First-principles data

| Compound | Symmetry | Case | Theory | Volume [Å³ per atom] |
|---|---|---|---|---|
| tin silicide (Sn9Si7) | P3m1, trigonal | +0.75% biaxial strain in the (0001) plane | MACE-MPA-0 (machine-learned potential) | 29 |
| ZrTiS4 | P2/m | -3% biaxial strain in the (100) plane | rev-vdW-DF2 | 20 |